DFT results

Q: What does transition-state theory on r2SCAN+rVV10 give for the reaction HfCl4 → HfCl3* + Cl* at a full inhibitor layer of butyl(dimethylamino)dimethylsilane (bound by SiMe2(nBu)(NMe2) + H* → SiC6H15* + C2H7N; 2.5 per nm²), less one molecule per cell, on a-HfO2 with an OH site density of 6.7 sites/nm² (in-plane cell area 1.19 nm², pressure of the gas 10 Pa) (remark: not checked against measurements; an unconfirmed saddle; one patch of a glass that a learned potential made; the product can fall back, so it assumes a further step that takes 1 s; with estimated vibrations)?
A: The log10 of the site-normalised net rate (s⁻¹) at 150 °C, parallel reactions not considered is -6.4, the log10 of the site-normalised net rate (s⁻¹) at 250 °C, parallel reactions not considered is -4.9 and the log10 of the site-normalised net rate (s⁻¹) at 350 °C, parallel reactions not considered is -4.5.